According to HSE06, SiGe in Cm has a calculated Eg^dir of 0.929 eV. According to MACE-MPA-0+D3(BJ) (machine-learned potential), AlInSi2Te6 in P312 has a lowest optical phonon frequency at Γ (imaginary shown as negative) of 46.45 cm-1.